We ran r2SCAN on MgAg6Zn5 [Immm] and found that its reflectivity at 450 nm is 59 %, its reflectivity at 550 nm is 57 %, its reflectivity at 633 nm is 83 % and its reflectivity at 650 nm is 87 %. We ran r2SCAN on Ca₂Pd₃Sn₂ [#12] and found that its reflectivity at 450 nm is 50 %, its reflectivity at 550 nm is 49 %, its reflectivity at 633 nm is 56 % and its reflectivity at 650 nm is 57 %.